DFT results

We ran r²SCAN+rVV10//rev-vdW-DF2 on HCHO adsorbed on a (111) iridium surface already carrying 1.9 ethylcyclopentadienyl ligands per square nanometer (supercell area of 1.61 nm²) (remark: the same calculation in rev-vdW-DF2 missed its lab check on clean surfaces; an adsorbed state may be short-lived; the clean surface's cell may differ in width) and found that its adsorption energy difference from the bare surface (positive if weaker) is 0.07 eV. We ran RPBE//rev-vdW-DF2 on N₂* on Mo(110) with C5H5 preadsorbed at 2.3 nm⁻² (supercell area of 1.75 nm²) (remark: the same calculation in rev-vdW-DF2 missed its lab check on clean surfaces; the clean surface's cell may differ in width) and found that its adsorption energy difference from the bare surface (positive if weaker) is 0.18 eV. When chd adsorbed on Ru(0001) precovered with 1.3 hfac per nm² (1.59 nm² cell, chd: 1,3-cyclohexadiene, hfac: hexafluoroacetylacetonate) is calculated with RPBE//rev-vdW-DF2 (remark: the same calculation in rev-vdW-DF2 missed its lab check on clean surfaces; the clean surface's cell may differ in width), the adsorption energy difference from the bare surface (positive if weaker) is -0.08 eV. We ran optB88-vdW//rev-vdW-DF2 on SiH₃CH₃ on Co/Si-terminated CoSi(100) with 3.4 preadsorbed CH₂CHCH₂ per nm² (supercell area of 1.17 nm²) (remark: the same calculation in rev-vdW-DF2 missed its lab check on clean surfaces; the layer rearranges into a higher form than its reference, and a lower one may exist; it may split as it lands) and found that its adsorption energy difference from the bare surface (positive if weaker) is 0.45 eV. When NH₃/Rh(211) (methylcyclopentadienyl precoverage 1.7 nm⁻²) (supercell area of 1.78 nm²) is calculated with optB88-vdW//rev-vdW-DF2 (remark: the same calculation in rev-vdW-DF2 missed its lab check on clean surfaces; the layer has a lower arrangement that the search missed; the clean surface's cell may differ in width), the adsorption energy difference from the bare surface (positive if weaker) is 0.22 eV. When Ta(CH₃)₃Cl₂ adsorbed on the N(CH₃)₂-precovered Si-terminated TaSi₂(101̄2) surface (3.9 N(CH₃)₂/nm²) (supercell area of 1.53 nm²) is calculated with RPBE//rev-vdW-DF2 (remark: the same calculation in rev-vdW-DF2 missed its lab check on clean surfaces; it binds differently on the clean surface), the adsorption energy difference from the bare surface (positive if weaker) is -0.45 eV. When Co(acac)2 adsorbed on Si-terminated CoSi2(111) precovered with 5.4 Cl per nm² (1.49 nm² cell, acac: acetylacetonate) is calculated with RPBE//rev-vdW-DF2 (remark: the same calculation in rev-vdW-DF2 missed its lab check on clean surfaces; it binds differently on the clean surface), the adsorption energy difference from the bare surface (positive if weaker) is -0.62 eV. We ran RPBE//rev-vdW-DF2 on SiHI2 adsorbed on Ni/Si-terminated NiSi(111) precovered with 1.9 dmap per nm² (1.54 nm² cell, dmap: 1-dimethylamino-2-propoxide) (remark: the same calculation in rev-vdW-DF2 missed its lab check on clean surfaces; an adsorbed state may be short-lived; the layer has a lower arrangement that the search missed; the clean surface's cell may differ in width) and found that its adsorption energy difference from the bare surface (positive if weaker) is 0.80 eV. When SiH₃CH₃(ads) on C54-TiSi₂(111) (Si-term., 17.6 Ti/nm² preadsorbed) (supercell area of 1.36 nm²) is calculated with optB88-vdW//rev-vdW-DF2 (remark: the same calculation in rev-vdW-DF2 missed its lab check on clean surfaces; the program warned about an electronic state; an adsorbed state may be short-lived; it may split as it lands; it binds differently on the clean surface), the adsorption energy difference from the bare surface (positive if weaker) is -1.69 eV.